compound, space group, theory, energy per atom referenced to the R3m atomic arrangement [meV atom⁻¹]
ordered ZnS0.5Se0.5, #216, PBE, -0.008